Computed values

[vdW-DF-cx] Sr2PdCuAs4 (Amm2), (110) surface plane, 7.9-Å-thick slab: density of states N(E) averaged over approximately E_F ± 0.2 eV = 0.448 states/eV per atom
[r2SCAN] AuAl8 (I4/mmm), (001) surface, 4.0 Å film: density of states N(E) averaged over approximately E_F ± 0.2 eV = 0.468 states/eV per atom